Simulation summary

Q: What does HSE03 give for Mg2Sc2Cu in I4/mmm (-1.5% strain applied along the [100] axis)?
A: The density of states within about 0.2 eV of the Fermi level is 0.485 states/eV per atom.

Task: estimate the DFT-PBEsol result for Cs3AsS3 in R3m.
Answer: hole mass (harmonic mean over directions) 1.924 m_e, shear modulus (Hill average) 6.36 GPa, Young's modulus (Hill average) 16.50 GPa, elastic constant C11 18.09 GPa and elastic constant C12 5.13 GPa

Task: estimate the DFT-PBEsol result for MgLaCu2 in Fm-3m (remark: without LO-TO splitting).
Answer: highest zone-center phonon frequency 206 cm-1

Task: estimate the PET-OMat-S (machine-learned potential) result for LaZr3Al8 in P3m1.
Answer: bulk modulus 92 GPa

Task: estimate the DFT-PBEsol result for CuAuSn in F-43m (on the lattice of CuInSn).
Answer: density of states within about 0.2 eV of the Fermi level 0.382 states/eV per atom and mean Fermi velocity 11.03 10⁵ m/s

Q: What does DFT-PBEsol give for Pt4Ge4Te3S in R3?
A: The transverse speed of sound in a polycrystal is 2.562 km/s and the elastic Debye temperature is 315.1 K.

Q: What does DFT-PBEsol give for NbW4Mo in C2/m (under 4 GPa)?
A: The volume is 15.7 Å³/atom.

Task: estimate the DFT-PBEsol result for rock-salt NaCl.
Answer: Poisson's ratio (Hill average) 0.254, longitudinal speed of sound in a polycrystal 4.589 km/s, transverse speed of sound in a polycrystal 2.634 km/s and elastic Debye temperature 310.6 K
In experiments on it, the Poisson's ratio is 0.25 (cubic, polycrystal, 293 K), the longitudinal speed of sound is 4.547 km/s (rock salt, 300 K, Hill average of measured single-crystal constants, ultrasonic pulse), the transverse speed of sound is 2.7 km/s (298 K) and the Debye temperature is 281 K (298 K, calorimetric, room temperature fit).

Task: estimate the DFT-r2SCAN result for La3Ni2Au in P4/mmm.
Answer: formation energy -0.41 eV/atom

Task: estimate the DFT-PBEsol result for Mg2Zr3O8 in C2/m.
Answer: formation energy -3.12 eV/atom

Task: estimate the DFT-PBEsol result for TiInSeS in R3m.
Answer: elastic Debye temperature 219.1 K

Q: What does DFT-HSE06 give for Hf2ZrN in Immm?
A: The formation energy is -0.94 eV/atom.

Task: estimate the DFT-PBEsol result for Cu2AgAu in P2/m (remark: without LO-TO splitting).
Answer: highest zone-center phonon frequency 224 cm-1

Task: estimate the revPBE0 result for KNaS in P4/nmm.
Answer: volume 29.2 Å³/atom

Q: What does SCAN give for AlB2 in P6/mmm?
A: The volume is 8.5 Å³/atom.

Task: estimate the DFT-PBEsol result for Ta2Si in I4/mcm (+2.4% axial strain along [100] at fixed cross-section) (remark: without LO-TO splitting).
Answer: highest zone-center phonon frequency 431 cm-1